First-principles data

RuGe2Al6 [P-62m] | DFT (r2SCAN) | volumetric mass density: 4.588 g/cc | average distance from each atom to its closest neighbor: 2.541 Å | lattice parameter along the a axis: 6.793 Å | c-axis length: 3.696 Å | average Ge-site bond length (9 nearest neighbors): 2.746 Å
HfZrTi2Ge2Si6 [C2] | PBEsol+DMFT | maximum PM-phase persistent d-shell moment: 0.103 Bohr magnetons | maximum short-time (τ = 0) d-shell moment: 1.623 Bohr magnetons | effective mass enhancement: 1.060
Y2Ru3Pt [R-3m] | DFT (PBEsol) | mean atomic volume: 17.5 Å3/atom
LiZrRhGe [F-43m] | DFT (r2SCAN) (remark: doubtful) | electron band mass: 4.96 m_0
CaSnSeO6 [P312] | r²SCANh | computed min. direct gap: 4.080 eV
Rb2YScSe4 [P2/m], -1.2% uniaxial strain along [001] | DFT (PBEsol) | static ε_r: 14.1
ZrPtGe [P-6m2] | PET-OMat-S (machine-learned potential) | Debye temperature from elastic wave velocities: 315.3 K
Sn2V2CGe3 [Pmm2] | DFT (PBEsol) | volumetric mass density: 5.695 g/cc | average distance from each atom to its closest neighbor: 2.318 Å | lattice parameter along the a axis: 2.964 Å | b-axis length: 4.246 Å | c-axis length: 13.19 Å | mean first-shell distance at the V site: 2.250 Å
Pb2Sn2SeTe3 [R3m], biaxially strained by -1% in the (0001) plane | DFT (r2SCAN) (remark: without LO-TO splitting) | highest optical phonon frequency at Γ: 143 cm^-1
Ta2FeZn3 [R-3m] | DFT (PBEsol) (remark: not the ground state) | compression modulus: 174 GPa
GePb2Te3 [P-3m1], at 4 GPa | DFT (LDA) | computed min. direct gap: 0.363 eV
LuAlTa2O8 [P2/m] | DFT (PBEsol) | static ε_r: 66.1